DFT results

[HSE06 on r²SCAN geometries] amorphous InGaZnO4 generated with a cooling rate of 3 K/ps, O atom (bonded to 2 Ga and 1 Zn; 3.23 Å from the defect) at an O vacancy (charge +2; the missing O was bonded to 1 In, 1 Ga and 2 Zn; nearest metals Zn at 2.2 Å, In at 2.5 Å, Ga at 2.7 Å, Zn at 3.0 Å and In at 3.5 Å) (remark: such values missed their lab check; a learned potential made the glass; includes a lasting rearrangement of the glass): quadrupole coupling C_Q of ¹⁷O = -4.89 MHz